| compound | symmetry | case | theory | remark | energy relative to the C2 order with 100% unlike pairs [meV/atom] |
|---|---|---|---|---|---|
| LaYSi2O7 | C2/m, #12 | ordering with C2 symmetry, 67% of pairs unlike | SCAN | doubtful: it includes the strain energy of another functional's geometry | 1.314 |
| ordered KAl0.5Ga0.5Se2 | C2, #5 | ordering with C2 symmetry, 33% of pairs unlike | AM05 | doubtful: it includes the strain energy of another functional's geometry | -0.688 |
| InScGe2O7 | C2 | C2 order with 33% unlike pairs | r2SCAN | - | 1.871 |
| ordered In0.5Al0.25Ga0.25S | C2, #5 | ordering with C2 symmetry, 33% of pairs unlike | PET-OMAD-S (machine-learned potential) | - | -0.802 |